crystal & functional & remark & result \\
\hline
amorphous As16Ge7Se77 & r²SCAN with HSE06's shift & a learned potential made the glass; this method failed a lab check: Tauc gap, between like materials & calculated Tauc gap 1.53 eV \\
non-crystalline Sn$_{0.39}$Ga$_{0.23}$In$_{0.21}$Mg$_{0.17}$O$_{1.61}$ & DFT-r2SCAN & a learned potential made the glass & static dielectric constant 14.8 \\